{"compound": "orthorhombic HfPb₂S₄", "space_group": "Pbam", "method": "r2SCAN", "heat of formation [eV atom⁻¹]": -1.15}